Simulation summary

Calculations on PdFe2 intermetallic in P6_3/mmc with DFT (PBEsol) yield a N(E) within ~0.2 eV of E_F of 1.153 states/eV per atom, a spin polarisation of the electronic states near the Fermi level of -76.14 % and a highest spin moment of any atom of 2.861 Bohr magnetons.

With DFT (PBEsol), we obtain for NiSi (nickel silicide) in Pmmn (+1.2% (010) biaxial strain) a N(E) within ~0.2 eV of E_F of 0.279 states/eV per atom, an average Fermi velocity of 5.878 10⁵ m/s, an energy relative to the unstrained structure of 2.278 meV per atom and a ⟨σ_∥⟩ (tension positive) of 2.443 GPa.